[HSE06@PBE] hexagonal ordered YIn0.5Ga0.5O3 (P-6m2, hexagonal), +1% uniaxial strain along [1-100]: computed band gap Eg = 3.80 eV
[PBEsol] cubic ordered Na0.5Li0.5Mn2S4 (F-43m, cubic), -1% biaxial strain in the (110) plane: computed band gap Eg = 0.00 eV